Computed values

Q: What does DFT (r2SCAN) give for Mg2ZnO3 (space group P-3m1)?
A: The theoretical minimum direct band gap is 3.98 eV.

Experimentally, Y2W3O12 (Pbcn) has a density of 4.4 g/cm³.
Task: estimate the r2SCAN0 result for yttrium tungstate (Y2W3O12) (space group C2/c, #15).
Answer: theoretical minimum direct band gap 6.98 eV, theoretical density 5.50 g/cm³ and energy relative to competing phases 49 meV/atom